First-principles data

r2SCAN gives TiVS3 in R-3 a magnetization M of 0.00 μ_B/atom. r2SCAN predicts that La2CCl in R-3m has a magnetization M of 0.00 μ_B/atom. r2SCAN predicts that the (100) facet of cubic ZnTe has a surface energy per unit area of 0.45 J/m². In the lab, ZnTe (F-43m) shows a surface energy of 0.56 J/m² ((110) face, fracture energy, fracture experiments). optB86b-vdW gives BiHfH in P-6m2 a density of 12.78 g/cm^3 and a formation energy with respect to competing phases of 30 meV atom⁻¹.